Computed values

Q: What does HSE06 give for Rb₂S₃ (Cmc2₁)?
A: The calculated VBM–CBM gap is 2.4 eV.